* SiO2 on (001) silicon, Si dangling bond (backed by three Si, a model of the Pb1 centre) near the interface, 0.6 Å into the Si from interface 2, total charge 0, reaction: Si-H + H2O → Si-OH + H2: HSE06 (remark: one path at one site in one model; not checked against measurements) forward activation energy 1.49 eV
* regular Si-N bond near the interface of nitrided SiO2 on 4H-SiC(11-20), 0.8 Å into the 4H-SiC from interface 1, total charge 0, reaction: among the atoms of Si-N + HF, a step that breaks F-H and forms Si-F and N-H: r2SCAN (remark: one path at one site in one model; a more direct path may be much lower; not checked against measurements) forward activation energy 1.55 eV, activation energy for the reverse reaction, E_a,r 1.10 eV
* regular O site near the interface between amorphous InGaZnO4 and amorphous SiO2 on top of it, 5.6 Å into the amorphous SiO2 from interface 2, total charge +1, reaction: among the atoms of O-H, a step that breaks O-H and forms O-H: r2SCAN (remark: one path at one site in one model; a more direct path may be much lower; not checked against measurements) forward activation energy 0.47 eV